AgAlO₂ (space group No. 194), under biaxial strain of +4.5% in the (0001) plane / GGA-PBEsol / elastic strain energy 43.96 meV per atom / average in-plane normal stress (+ tensile, − compressive) 13.29 GPa
GeSi2 (space group Cm), +2% uniaxial strain along [010], other dimensions held / GGA-PBEsol / mean NN distance 2.381 Å / shortest Ge nearest-neighbour distance 2.382 Å / maximum distance from Ge to its first-shell neighbors 2.437 Å